DFT results

N8 Si3 Ti3 [P-6] | DFT (PBE) | CBM effective mass 1.22 mₑ
Ag1 H2 O2 P1 [C2/m] | PBE+D4 | hole effective mass (harmonic mean over directions) 1.250 mₑ
Nb1 S2 Se2 W1 [P3m1], biaxially strained by -0.8% in the (0001) plane | PBE+D3(BJ) | cell volume per atom 18.9 Å3/atom
Co3Ag3Sn2 [Pmm2], +2% biaxial strain in the (100) plane | DFT (PBE) | cell volume per atom 16.8 Å3/atom
Ge3 N8 Si3 [C2], ε_[001] = +0.8%, uniaxial | DFT (PBEsol) | strain energy 0.394 meV per atom | longitudinal stress in uniaxial tension (+) or compression (−) 1.552 GPa
S1 Se1 Sn2 [P4/mmm], fixed Cd2SSe cell | DFT (PBE) (remark: without LO-TO splitting) | top zone-centre optical mode 146 cm⁻¹
hafnium carbide [P63mc] | DFT (LDA) | calculated direct gap Eg,dir 0.785 eV
Fe2 Mn1 Ni3 [P4/mmm], +1% biaxial strain in (001), no Poisson relaxation | rSCAN | N(E) within ~0.2 eV of EF 0.544 states/eV per atom | degree of spin polarisation around EF -44.54 % | largest on-site spin moment 3.459 μ_B
nickel monoaluminide [Pnma] | PET-OMat-S (machine-learned potential) | enthalpy of formation -0.56 eV/atom; vs experiment: NiAl (Pm-3m): formation enthalpy = -121 kJ/mol
Ge3 V1 [Pm-3n] | DFT (PBEsol) | cell parameter a 5.009 Å | density 7.106 g/cm³ | average nearest-neighbor distance ⟨dNN⟩ 2.578 Å
Hf2 Mo1 O8 Zr1 [P2] | DFT (PBE) (remark: doubtful) | N(E) within ~0.4 eV of EF 0.276 states/eV per atom | degree of spin polarisation around EF 97.68 % | largest on-site spin moment 1.080 μ_B
sarcopside-type Ni3P2O8, ε_[010] = +3%, uniaxial | DFT (PBEsol) | maximum first-shell bond length around nickel 2.158 Å | average transverse strain -0.834 %